PBE+D3(BJ) gives a 2D sheet of ordered Zr₀.₅Ti₀.₅Se₂ (space group #10) (2-layer-thick film) an energy of cleavage of 0.53 J m-2.
PET-MAD-S 1.6+D3(BJ) (machine-learned potential) gives a 2D sheet of HfSSe (space group #156) (2-layer-thick film) an energy of cleavage of 0.35 J m-2.